According to DFT (PBEsol), KAg₃CdC₆N₆ (P312, no. 149) (+1.5% biaxial strain in (0001), no Poisson relaxation) has a mean electron mass of 0.54 m_e.